Simulation summary

Within DFT-r2SCAN, an H atom (of a hydroxyl; nearest O at 0.987 and 1.74 Å; its O has In at 2.12 Å (which has 5 O), Zn at 2.17 Å (4 O), In at 2.35 Å (6 O)) at interstitial H (charge -1; as a hydroxyl; nearest metals In at 2.3 Å, Zn at 2.4 Å, In at 2.5 Å, In at 2.7 Å and In at 2.9 Å) in amorphous In-Ga-Zn oxide (In:Ga:Zn = 10:1:1) (remark: such values missed their lab check, which had only other elements; a learned potential made the glass; it may ionize in a larger cell; metals trap two of the electrons, and in HSE06 such forms are almost never as stable as charge +1; includes a lasting rearrangement of the glass) is found to have a ²H quadrupole coupling constant C_Q of 0.224 MHz and an EFG tensor asymmetry of 0.01.

an unsupported (-111) nanosheet comprising 6 cationic layers of m-ZrO2 (P21/c) (with 2 H2O taken up on each face, doped with 2 N for O and 1 O vacancy per 44 Å² cell, dopants in the middle layers) was studied in r2SCAN on r2SCAN+rVV10 geometries (remark: not checked against measurements), where its N dopant formation energy with NH3 as the source and H2O as the sink equals 3.177 eV per N.

Within DFT-PBEsol, diffusion of the pair of substitutional P and a vacancy on Al sites along the (211) twin boundary in θ-CuAl2 (remark: not checked against measurements; a lower path may exist) is found to have a migration activation energy E_a,m parallel to [01-1] of 1.09 eV, a migration barrier in the plane, perpendicular to [01-1] of 1.09 eV, a minimum migration barrier over directions, relative to the bulk value of 0.26 eV and a migration barrier in the easiest direction minus the bulk's, plus the segregation energy of -0.41 eV.

wz-CdS (P6_3mc) with In substituting on 6.25% of the Cd sites, 1.2×10²¹ cm⁻³ (without spin-orbit coupling, r2SCAN+rVV10 cell size and shape kept as before doping, periodically spaced neutral dopants) was studied in HSE06 on r2SCAN geometries (remark: this method missed its lab check), where its ΔE_BM (pristine host, rigid-band model, equal electron density) equals 1.634 eV, its rigid-band electron optical effective mass of the undoped host at equal carrier density equals 0.481 mₑ and its unscreened intraband plasma energy ħω_p of the dopant-free host with the Fermi level rigidly shifted to the same electron density equals 1.89 eV.

an O vacancy whose neighbors include 2 N in place of 2 O, near the interface of a-HfO2 on a-In2O3 (a-HfO2 side of interface 1, d = 1.0 Å) was studied in TASK (remark: one site in one model; a metastable level in HSE06; involves a charge at which two N have bonded as N2 or its anion; the defect moves or rebonds away from this site; includes a wider rearrangement of the stack; the same calculation in HSE06 missed its lab check), where its thermodynamic transition level ε(+3/+2) relative to the valence band maximum of amorphous In2O3 equals 1.43 eV.

Within r2SCAN+rVV10, wurtzite ZnO:In with 8.33% cation-site substitution and 4.17% of cation sites vacant for charge compensation (unstressed, disorder represented by a single Zn42In4O48 quasirandom cell) is found to have a mean BEC of Zn perpendicular to c of 2.10 e, an average Born effective charge of Zn along the c axis of 2.12 e, a mean BEC of In perpendicular to c of 2.87 e, an average Born effective charge of In along the c axis of 3.24 e, a mean BEC of O perpendicular to c of -2.07 e and an average Born effective charge of O along the c axis of -2.13 e.

Within r2SCAN-D4//rev-vdW-DF2, the process 2 HgI2(cr) → Hg2I4(g) (layered, space group P42/nmc, Z = 8 per primitive cell) (remark: the same calculation in rev-vdW-DF2 missed its lab check on differences between like compounds) is found to have an energy of sublimation in the static-lattice approximation of 129.5 kJ mol⁻¹ and a latent heat of sublimation at 298 K of 124.5 kJ mol⁻¹.

CHCHCHCHC(ads) → CCHCHCHC(ads) + H(ads) on Si-terminated Mo5Si3(110) was studied in optB88-vdW//rev-vdW-DF2 (remark: not checked against measurements), where its ΔE of reaction with adsorbates at infinite separation equals -0.25 eV.

Within DFT-r2SCAN, the O atom (of those within 4 Å) whose 1s level changes most at an O vacancy (charge 0) in amorphous indium zinc oxide with an atomic In:Zn ratio of 1:3 (remark: such values missed their lab check; a learned potential made the glass; most sites may ionize in a larger cell; some sites aren't minima in HSE06; some sites include a lasting rearrangement of the glass) is found to have a mean absolute nuclear quadrupole coupling constant C_Q of oxygen-17 across the 11 sites bonded to 1 indium and 3 zinc neighbours of 2.34 MHz and a mean abs(C_Q) of ¹⁷O over 7 sites coordinated by 4 Zn of 2.32 MHz.

Within DFT-r2SCAN, a Zn atom (bonded to 4 O; to 3 O without the defect; 3.68 Å from the defect) at interstitial H (charge -1; as H on metal; nearest metals Ga at 1.7 Å, Zn at 1.7 Å, Ga at 2.6 Å, Zn at 2.9 Å and Zn at 3.3 Å) in amorphous gallium zinc oxide with an atomic Ga:Zn ratio of 1:2 (remark: not checked against measurements; a learned potential made the glass; usually not the lowest form at this charge; without the cell's charged background, about 0.2 eV higher per unit of positive charge; with the core hole its sign may differ) is found to have a Zn 1s BE shift (initial state only) vs. mean Zn BE of the defect-free film of -0.13 eV and an initial-state ΔBE(Zn 1s) vs. the same atom without the defect of -0.55 eV.

H-terminated diamond(100)-(2×1), one H per dimer atom, after adsorption of 2.0 HF per nm² (periodic surface cell, 1.01 nm² in area) was studied in HSE06//r2SCAN+rVV10 (remark: a rebuilt layer, which a real surface needn't reach; r2SCAN+rVV10 missed its lab check on level shifts), where its E_vac(modified) − E_vac(unmodified), each relative to the potential deep in the slab equals 0.77 eV.

Within DFT-r2SCAN, the Si interstitial in C-type La2O3 (remark: this charge state isn't settled) is found to have a Si–O nearest-neighbour bond length for charge +3 of 1.63 angstrom, a Si–O nearest-neighbour bond length for charge +2 of 1.70 angstrom and a Si–O nearest-neighbour bond length for charge 0 of 1.76 angstrom.

an interfacial Al dangling bond backed by three N, with H added, in Si3N4 on the polar faces of Al0.25Ga0.75N (depth 0.7 Å in Al0.25Ga0.75N from interface 1 between metal-polar (0001) Al0.25Ga0.75N and Si3N4) was studied in DFT-r2SCAN (remark: one site in one model; a lower structure may be missing; not checked against measurements), where its passivation energy ΔE_pass w.r.t. molecular H2 at E_F − E_VBM = E_g/2 in Al0.25Ga0.75N (< 0 if exothermic) equals -0.24 eV.

A pair made of substitutional Mg on the Ga site and substitutional Be on the Ga site in wurtzite GaN (space group P63mc, hexagonal) (spin-polarized, total moment 1 μB at charge state +1 and 0 μB at charge state 0) was studied in HSE06 + one-dimensional multiphonon theory (remark: one charge is never the lowest (negative U); the spin is unsure; other routes probably dominate; such values missed their lab check badly, and real capture can be far faster), where its σ_n (direct multiphonon, 300 K, q = +1) equals 1.1e-20 cm², its σ_n (direct multiphonon, 150 K, q = +1) equals 4.8e-21 cm², its σ_n (direct multiphonon, 450 K, q = +1) equals 4.7e-20 cm², its direct multiphonon electron capture coefficient at room temperature for the defect in charge state +1 equals 2.9e-13 cm³/s and its activation energy of the electron capture cross-section near 300 K, charge state +1 equals 0.07 eV.

Fe(C11H18NS)(C5H5) in solid form (molecular solid with P21/c symmetry, 4-formula-unit primitive cell, idealized ordered version of a disordered crystal) was studied in PBE0-D4//rev-vdW-DF2 (remark: the same calculation in rev-vdW-DF2 missed its lab check on differences between like compounds), where its energy of sublimation in the static-lattice approximation equals 103.4 kJ mol⁻¹, its Δ_subH at 298 K (approximated by static Δ_subE − 2RT) equals 98.4 kJ mol⁻¹ and its D4 London dispersion contribution to the sublimation energy (no vibrations) equals 117.3 kJ mol⁻¹.

The band of the O-H stretch of weakly hydrogen-bonded OH bonded to Si (the higher in wavenumber of 2 such; 2 modes per cell) at the reacting site after the step Sn-O-H* + HfCl4 → Sn-O-HfCl3* + HCl (earlier: SnCl4 binds at O-H and loses Cl as HCl, then H2O replaces the grafted group's Cl with OH, releasing HCl (three times)) on α-cristobalite SiO2(101) surface with 4.9 single silanol groups per nm² (computational cell 1.6 nm² in area) was studied in r2SCAN+rVV10 (remark: such values missed their lab check in r2SCAN+rVV10; the product may have lower forms), where its intensity-weighted ⟨ν̃_harm⟩ equals 3762 1/cm and its harmonic wavenumber ν̃ of the deuterated analogue (D instead of H) equals 2740 1/cm.

Within LAK on r2SCAN geometries, an In atom (with a share of the trapped electrons; neighbours O at 2.08, 2.14, 2.19, 2.29 and 2.43 Å; nearest metal Ga at 2.85 Å; 2.31 Å from the defect) at an O vacancy (charge 0; the missing O was bonded to 3 In and 1 Ga; nearest metals In at 1.5 Å, Ga at 1.8 Å, In at 2.3 Å, In at 2.4 Å and Zn at 3.0 Å) in amorphous In-Ga-Zn oxide (In:Ga:Zn = 3:1:2) (remark: such values missed their lab check, which had only other elements; a learned potential made the glass; it may ionize in a larger cell) is found to have a ¹¹⁵In nuclear quadrupole coupling constant (C_Q) of 245 MHz and an EFG tensor asymmetry of 0.44.

Within HSE06 ΔSCF on r2SCAN+rVV10 geometries, a Ta atom (in C8H24N4Ta; bonded to 4 N, and to Ge of the surface) of the adsorbed product of the step Ta(NMe2)5 → Ta(NMe2)4* + NMe2* on bare Ge(100) slab with p(2×2) dimer buckling (coverage 0.78 × 10¹⁴ cm⁻²) (remark: its lab check passed, but had no case like this; its calibration, in a metal, may not carry over; the product may have lower forms; less sure, as electrons probably drifted into a level that the hole pulls down; less sure for a transition metal in a compound) is found to have a Ta 4f7/2 binding energy (referenced to the vacuum level of the adsorbate-free surface, calibrated to one measured line) of 29.49 eV.

Substitutional Zr on the Al site in Mo3Al (space group Pm-3n, cubic) was studied in RPBE on r2SCAN geometries (remark: not checked against measurements), where its Zr impurity formation energy, referenced to bulk Zr and bulk Al equals 1.91 eV.

Pd migration by the interstitial mechanism in IrO2 (space group P42/mnm) was studied in DFT-r2SCAN, where its net Bader charge of the Pd atom in the transition state equals 0.66 e, its Pd magnetic moment at the saddle point equals 0 Bohr magnetons, its saddle-point relaxation volume equals 12.2 Å³, its d_min(Pd-O) at the TS equals 2.02 angstrom and its d_min(Pd-Ir) at the TS equals 2.45 angstrom.

planar-constrained hexagonal h-AlN doped with Zr on 6.25% of cation sites and charge-balanced by 2.08% cation vacancies (epitaxial constraint: wurtzite-phase (0001), biaxial strain -3%, single quasirandom configuration, Al44Zr3N48) was studied in DFT (LDA) (remark: the same calculation in HSE06 missed its lab check), where its calculated E_gap (counting any defect levels) equals 2.35 eV.

Ag substituting for Zr in amorphous ZrB2 (avg. over sites) was studied in DFT-r2SCAN (remark: a learned potential made the glass), where its Ag Bader charge equals -0.06 e, its volume assigned to silver by Bader partitioning of the charge density equals 17.0 Å³, its magnetic moment per Ag atom equals 0 Bohr magnetons and its distance from Ag to its nearest neighbor equals 2.35 angstrom.

Within rev-vdW-DF2, a bilayer of α-In2Se3-type In2Te3 (fourfold side down) sliding from AbBcA BaAcB to AbBcA CbBaC stacking (atomic planes listed from the bottom, A/B/C for anions and a/b/c for cations) (remark: not checked against measurements; rough, as the gap is nearly or fully closed; a layer's own planes slip at some shifts, so it may keep its form only by symmetry; sensitive to the choice of valence shells; a change to the β form may be easier than sliding) is found to have a sliding barrier (out of AbBcA CbBaC stacking) of 30.77 meV per unit cell, a sliding barrier per area (out of AbBcA CbBaC stacking) of 1.880 meV/Å² and a sliding barrier (out of AbBcA BaAcB stacking) of 26.32 meV per unit cell.

gaseous Te(tBu)Cl (name: (tert-butyl)chlorotellurium) was studied in binary-encounter-Bethe (BEB) theory on G0W0 levels//ωB97X-D3(BJ) (remark: not checked against measurements), where its σ_ion (total, electron impact, 10 eV) equals 0.678 Å², its σ_ion (total, electron impact, 12 eV) equals 1.63 Å², its σ_ion (total, electron impact, 15 eV) equals 4.22 Å², its σ_ion (total, electron impact, 20 eV) equals 9.07 Å², its σ_ion (total, electron impact, 30 eV) equals 15.6 Å² and its σ_ion (total, electron impact, 50 eV) equals 20.2 Å².